DFT results

At the HSE06@PBE level, alpha-quartz silicon dioxide (P3_221, trigonal) ((0001)-plane biaxial strain: -3%) shows a computed bandgap energy of 7.68 eV. Experiment gives unstrained SiO2 (quartz, P3121) a band gap of 9.0 eV (approximate).

According to HSEsol, ordered Ga0.5Al0.5As (R3m, rhombohedral) has a computed bandgap energy of 1.81 eV.

At the DFT (PBEsol) level, HfCoNiSi2 (I-4m2, tetragonal) ((110)-plane biaxial strain: +1.2%) shows an average volume per atom of 13.4 Å³/atom.

At the DFT (r2SCAN) level, B2 IrAl (Pm-3m, cubic) (3 GPa) shows a computed bandgap energy of 0.00 eV.